Calculated properties

Calculations on the reaction SiH3Cl(g) → SiH3* + Cl* (dissociative adsorption; SiH3 goes to the Si rest atom and Cl to the Si adatom) at an adatom and the nearest rest atom (bare Si and bare Si) on clean Si(111)-2×2 with adatoms (1.54 nm² surface cell) with RPBE//r²SCAN+rVV10 (remark: not checked against measurements) yield a ΔE_ads of the pre-reaction complex (negative when bound) of 0.16 eV and an energy of reaction from isolated reactants to product of -1.50 eV.

Calculations on the reaction Ge-O-H* + HfCl4 → Ge-O-HfCl3* + HCl (next cycle's ligand exchange; following O-H* + GeCl4 → O-GeCl3* + HCl and then O-GeCl3* + H2O → O-GeCl2(OH)* + HCl and then O-GeCl2(OH)* + H2O → O-GeCl(OH)2* + HCl and then O-GeCl(OH)2* + H2O → O-Ge(OH)3* + HCl; the grafted Ge is bonded to one O of the surface) on α-cristobalite SiO₂(101) surface with a single-silanol density of 4.9 nm⁻² (surface cell area 1.63 nm²) with HSE06-D3(BJ)//r²SCAN+rVV10 (remark: not checked against measurements) yield an adsorption energy of the reactant before it reacts (negative values mean binding) of -1.50 eV, a reaction energy from separated reactants to separated products of -0.35 eV, a reaction energy from separated reactants to separated products, best site found of -0.61 eV, a reaction energy from separated reactants to adsorbed products, before desorption of -0.80 eV and a desorption energy of the gas-phase product of 0.45 eV.